Computed values

Compound, Symmetry, System, Method, Calculated bandgap energy [eV]
Ag3Pd3InSb, Imm2, "+2.4% biaxial strain in the (010) plane, other dimensions held", rev-vdW-DF2, 0.00